Simulation summary

Crystal & Space group & Case & Functional & Result \\
\hline
Zr4Al2CN & P-31m & - & WC & density of states N(E) averaged over approximately E$_F$ ± 0.4 eV 0.361 states/eV per atom \\
ordered CrSe$_{0.5}$Te$_{0.5}$ & No. 38 & ε$_{biax}$ = -2.25% in the (100) plane & RPBE & density of states N(E) averaged over approximately E$_F$ ± 0.4 eV 0.654 states/eV per atom; maximum local spin moment 3.375 μ_B \\